DFT results

Formula; Symmetry; System; Functional; Remark; ΔE_sub [eV]
Mn4Fe3Ni5; Cm; Al substituting for Ni (site 5 of 5), 1 in 15; r2SCAN+rVV10; "not the ground state; doubtful: it includes the strain energy of another functional's geometry"; -0.32
Sc4RhPd2In; R-3m; Au substituting for Pd, 1 in 8; MACE-MPA-0 (machine-learned potential); -; 0.27